First-principles data

Compound; Case; Functional; Minimum Ru–Al bond length [Å]; Longest Ru–Al bond [Å]; Smallest bond length d(Ru–Ru) [Å]; Maximum Ru–Ru bond length [Å]
clean (110) surface of RuAl; "surface Ru atom (bonded to 8 Al and 6 Ru; 2.1 Å below the surface's top heavy atom; one of 8 alike)"; r2SCAN+rVV10; 2.56; 2.58; 2.96; 2.98